Computed values

Compound & Symmetry & Method & Remark & Formation energy per atom [eV/atom] \\
\hline
CsPbSb & R3m & r²SCAN & - & -0.44 \\
Sr2HfSnO6 & C2/m & DFT-LDA & - & -3.26 \\
Cu2InAlSe4 & I-4 & r2SCAN+D3(BJ)-ATM & - & -0.64 \\
Nb3Fe3Ni3InGa2 & Imm2 & MACE-MPA-0 (machine-learned potential) & - & -0.17 \\
BaLa & P-6m2 & RPA@r2SCAN & doubtful: it includes the strain energy of another functional's geometry & 0.19 \\
Nb2Pd & I4/mcm & HSE & doubtful: it includes the strain energy of another functional's geometry & -0.12 \\
GaAu2Cu9 & P-3m1 & MACE-MPA-0 (machine-learned potential) & - & -0.05 \\
ReMo2Se2Te4 & P-6m2 & rVV10 & - & -0.11 \\
Ag3Si & Cmmm & BEEF-vdW & - & 0.24 \\
Sr2Zn2OSe2F2 & I4/mmm & DFT-LDA & doubtful: it includes the strain energy of another functional's geometry & -2.30 \\
YCo2B2 & I4/mmm & WC & - & -0.63 \\
Nb3CuAu2Zn6 & Cmmm & GGA-PBEsol & - & -0.14 \\
Mg2LaYSc2Pt4 & C222 & r²SCAN & - & -1.05 \\
In4GaN5 & R-3m & r2SCAN+D3(BJ) & - & -0.01 \\
CdPbP2 & I-42d & r2SCAN+SOC & doubtful: it includes the strain energy of another functional's geometry & 0.03 \\
HgCP2 & P21/c & r2SCAN+SOC & doubtful: it includes the strain energy of another functional's geometry & 0.57 \\
CaMnS2O8 & C2/m & AM05 & doubtful: it includes the strain energy of another functional's geometry & -1.79 \\
Ba2Au2Zn & Immm & r²SCAN & - & -0.61 \\
SbGaO3 & Pcca & GGA-PBEsol & - & -1.59 \\
AlPt2In & Cmcm & GGA-PBEsol & - & -0.67 \\
VIr & Cmcm & AM05 & doubtful: it includes the strain energy of another functional's geometry & -0.50 \\
Zr4GeSi & I422 & r2SCAN+rVV10 & - & -0.84 \\
Li2TeBr6 & P-31m & SCAN & doubtful: it includes the strain energy of another functional's geometry & -1.16 \\
BaSbSi & P-6m2 & AM05 & - & -0.43 \\
CsKNb2O6 & R3m & optPBE-vdW & - & -2.68 \\
CaZnAsN & P4/nmm & GGA-PBEsol & - & -0.40 \\
Tl2SnSTe2 & P3m1 & PET-OMAD-S (machine-learned potential) & - & -0.24 \\
scandium niobate (ScNbO4) & I4_1/a & mBEEF & doubtful: it includes the strain energy of another functional's geometry & -3.35 \\
AuAgCu2 & I4/mmm & rev-vdW-DF2 & - & 0.00 \\
BaTiMnP2O & Pmmm & r²SCAN & - & -1.55 \\
SrCu2GeP & I4mm & DFT-LDA & - & -0.55 \\
Ti2Nb & I4/mmm & PET-MAD-S 1.6 (machine-learned potential) & - & 0.10 \\